1. clean monoclinic HfO2(001) surface, surface Hf atom (bonded to 6 O, and to F of the adsorbate; 1.1 Å below the adsorbate-free surface's top heavy atom) beside reacted WF6 (split into F5OW (with O from the slab, on Hf) and F (on Hf)), surface coverage 0.95 nm⁻²: r2SCAN on r2SCAN+rVV10 geometries (remark: the surface is metastable, as it has a lower form; other products may be lower) Bader charge of Hf (ground state) 2.61 e, Bader charge of Hf (with the core hole, counting its charge) 2.75 e
2. amorphous SiO2 with 4.1 OH groups/nm², Hf atom (in C9H24HfN3; bonded to 3 N, and to O of the surface) of the adsorbed product of the step O-H* + Hf(NEtMe)4 → O-Hf(NEtMe)3* + HNEtMe, surface coverage 0.69 nm⁻²: r2SCAN on r2SCAN+rVV10 geometries (remark: one small patch, and a learned potential made the glass; the surface is metastable, as it has a lower form; the product may have lower forms) Bader charge of Hf (ground state) 2.38 e, Bader charge of Hf (with the core hole, counting its charge) 2.41 e, adsorbate's gain of Bader electrons with the core hole (which overstates the charge transfer) 0.19